{"compound": "MoCr4Zn", "space_group": "F-43m", "method": "DFT-PBEsol", "ν_VRH": 0.306, "polycrystalline P-wave velocity [km/s]": 6.790, "polycrystalline transverse sound velocity [km/s]": 3.591, "Debye temperature derived from elastic moduli [K]": 516.8}
{"compound": "CaO", "experimental value": "Poisson's ratio 0.22 (polycrystal, 273 K), longitudinal speed of sound 8.155 km/s (rock salt, 298 K, Hill average of single-crystal constants, ultrasonic pulse), transverse speed of sound 4.92 km/s (298 K), Debye temperature 674.9 K (rock salt, single crystal, 298 K, from elastic constants, Hill average from single-crystal constants)", "method": "DFT-r2SCAN", "ν_VRH": 0.216, "polycrystalline P-wave velocity [km/s]": 8.227, "polycrystalline transverse sound velocity [km/s]": 4.952, "Debye temperature derived from elastic moduli [K]": 678.1}
{"compound": "GaSeO", "space_group": "P1", "method": "DFT-r2SCAN", "ν_VRH": 0.336, "polycrystalline P-wave velocity [km/s]": 4.281, "polycrystalline transverse sound velocity [km/s]": 2.128, "Debye temperature derived from elastic moduli [K]": 277.8}
{"compound": "Pb3H4Br2", "space_group": "P-3m1", "method": "DFT-r2SCAN", "remark": "doubtful: two programs disagree under PBEsol", "ν_VRH": 0.296}
{"compound": "ScMnGe", "space_group": "I4/mmm", "method": "DFT-r2SCAN", "ν_VRH": 0.195, "polycrystalline P-wave velocity [km/s]": 5.578, "polycrystalline transverse sound velocity [km/s]": 3.434, "Debye temperature derived from elastic moduli [K]": 431.4}
{"compound": "CsOsF6", "space_group": "R-3m", "method": "DFT-r2SCAN", "remark": "doubtful: two programs disagree under PBEsol", "ν_VRH": 0.352}
{"compound": "Ne", "space_group": "Fm-3m", "method": "HSE06+D3", "ν_VRH": 0.301}
{"compound": "Cr3Sn", "space_group": "Pm-3n", "method": "SOGGA", "ν_VRH": 0.300, "polycrystalline P-wave velocity [km/s]": 6.439, "polycrystalline transverse sound velocity [km/s]": 3.439, "Debye temperature derived from elastic moduli [K]": 484.5}